Computed values

Pt2SnBi3 in Pm by r2SCAN+rVV10 -> first-neighbor distance r(Pt–Sn) 2.67 Å, first-neighbor distance r(Pt–Bi) 2.73 Å
monoclinic C<sub>4</sub>H<sub>3</sub>BrN<sub>2</sub> in No. 14 by r2SCAN+rVV10 -> first-neighbor distance r(C–H) 1.09 Å, first-neighbor distance r(C–N) 1.33 Å, nearest-neighbour spacing d(C–C) 1.39 Å, first-neighbor distance r(C–Br) 1.89 Å
monoclinic HfSc<sub>2</sub>Cs<sub>3</sub>Te<sub>6</sub> in No. 12 by r2SCAN+rVV10 -> first-neighbor distance r(Hf–Te) 2.92 Å, first-neighbor distance r(Sc–Te) 2.96 Å, first-neighbor distance r(Cs–Te) 3.72 Å
C-type RhP<sub>3</sub>O<sub>9</sub> by r2SCAN -> first-neighbor distance r(P–O) 1.48 Å, first-neighbor distance r(Rh–O) 1.99 Å
Sr2Cu4AgAs3 in P-4m2 by r2SCAN -> first-neighbor distance r(Cu–As) 2.40 Å, first-neighbor distance r(Cu–Ag) 2.54 Å, first-neighbor distance r(Sr–As) 3.24 Å
monoclinic TcCu<sub>2</sub>RbBr<sub>8</sub> in No. 12 by r2SCAN+rVV10 -> first-neighbor distance r(Cu–Br) 2.29 Å, first-neighbor distance r(Tc–Br) 2.51 Å, first-neighbor distance r(Rb–Br) 3.46 Å
V3Mo3Ge2 in R32 by r2SCAN -> first-neighbor distance r(V–Mo) 2.41 Å, first-neighbor distance r(V–Ge) 2.66 Å
monoclinic C<sub>18</sub>H<sub>16</sub>O<sub>4</sub> in No. 4 by r2SCAN+rVV10 -> first-neighbor distance r(C–H) 1.08 Å, first-neighbor distance r(C–O) 1.21 Å, nearest-neighbour spacing d(C–C) 1.35 Å
orthorhombic Cu<sub>4</sub>Se<sub>3</sub>Br in No. 31 by r2SCAN -> first-neighbor distance r(Cu–Se) 2.33 Å, first-neighbor distance r(Cu–Br) 2.53 Å
Zr6RhSn in Pm-3 by r2SCAN -> nearest-neighbour spacing d(Zr–Zr) 2.67 Å, first-neighbor distance r(Zr–Rh) 3.07 Å, first-neighbor distance r(Zr–Sn) 3.11 Å
hexagonal Rh<sub>2</sub>Cr in No. 194 by r2SCAN -> first-neighbor distance r(Cr–Rh) 2.57 Å
triclinic KSbIF<sub>3</sub> in No. 2 by r2SCAN -> first-neighbor distance r(Sb–F) 1.98 Å, first-neighbor distance r(K–F) 2.70 Å, first-neighbor distance r(Sb–I) 3.24 Å
tetragonal Cu<sub>2</sub>K<sub>2</sub>CsCl<sub>7</sub> in No. 139 by r2SCAN+rVV10 -> first-neighbor distance r(Cu–Cl) 2.36 Å, first-neighbor distance r(K–Cl) 3.08 Å, first-neighbor distance r(Cs–Cl) 3.44 Å
IrPtBi6 in C2/m by r2SCAN+rVV10 -> first-neighbor distance r(Ir–Bi) 2.72 Å, first-neighbor distance r(Pt–Bi) 2.76 Å
monoclinic RhNi<sub>6</sub>Mo<sub>2</sub> in No. 12 by r2SCAN -> first-neighbor distance r(Mo–Ni) 2.49 Å, nearest-neighbour spacing d(Ni–Ni) 2.52 Å, first-neighbor distance r(Ni–Rh) 2.57 Å
tetragonal AlAu<sub>2</sub>Ti<sub>5</sub> in No. 139 by r2SCAN -> first-neighbor distance r(Ti–Au) 2.81 Å, first-neighbor distance r(Ti–Al) 2.87 Å, nearest-neighbour spacing d(Ti–Ti) 2.87 Å